PBE predicts that BaPdSn (P213, no. 198) has a mass density of 6.44 g/cm3, a decomposition energy (negative if stable) of -66 meV per atom, a cohesion energy of 3.67 eV/atom and a Fermi-level density of states of 0.24 per eV per atom. an independent-particle absorption spectrum (r2SCAN, shifted to HSE06's gap) gives ordered SbOI0.5Cl0.5 (C2/m, no. 12) (remark: by direct transitions alone, 0.20 eV above the indirect gap) a photon energy at which the absorption coefficient reaches 1 μm⁻¹ of 3.32 eV. HSE06+D3 gives LiCd2BrCl4 (R3m, no. 160) a total (electronic + ionic) dielectric constant of 8. r²SCAN gives CaHf2SeS3 (Pm, no. 6) a calculated Eg of 0.0 eV. the Bethe-Salpeter equation (on r2SCAN's bands) gives niobium tetrachloride (C2/m, no. 12) a BSE-calculated electron–hole binding energy of the lowest-lying spin-singlet exciton of 1.406 eV and a singlet–triplet energy gap ΔEST of 398.1 meV. r²SCAN predicts that Lu2ReO4F5 (C2/c, no. 15) has an electronic part of the relative permittivity (εel) of 2.50, a lowest optical phonon frequency at Γ of -73 cm-1 and a maximum zone-center phonon frequency with LO-TO splitting of 1023 cm-1. r²SCAN gives ThOs3Al2 (P6/mmm, no. 191) (remark: the magnetic order is undecided) a maximum local magnetic moment of 0.53 Bohr magnetons, a μ0M of 0.00 T, a magnitude of the spin polarization at the Fermi level of 0.0 % and an energy change from FM to the most stable non-FM ordering of -2 meV per magnetic atom. r²SCAN gives In(ClO2)3 (R32, no. 155) an E_f of -0.2 eV/atom. a calculation of effective masses (r2SCAN on HSE06's structure, without spin-orbit coupling) predicts that defect chalcopyrite mercury thiogallate has an average effective mass of holes of 1.30 m_e, an electron DOS mass of 0.22 m_e, a m*e along the lightest axis of 0.20 m_e, an effective electron mass mn* in the direction of largest mass of 0.28 m_e, a splitting between the lowest and next conduction bands at the conduction band minimum of 1.98 eV and a hole DOS mass of 4.46 m_e. Boltzmann equation in PET-MAD, on a structure that the potential relaxed and DFT didn't predicts that KAgMgTe2 (P3m1, no. 156) (temperature: 300) has a fractional contribution of the wave-like channel to κph at room temperature from the BTE using a machine-learning potential (MLP) of 8 %, a τ_4ph⁻¹/τ_tot⁻¹ for heat-carrying phonons at room temperature (machine-learned potential, Boltzmann equation) of 20 % and a Λ50 at room temperature (phonon BTE, MLIP) of 10.7 nm. anisotropic Eliashberg theory in PBEsol predicts that LaGaAl (P-6m2, no. 187) has a Tc (aniso. Eliashberg) of 1.1 K. r²SCAN gives YPd2Si2 (I4/mmm, no. 139) a total magnetic moment per atom of 0.0 μ_B/atom.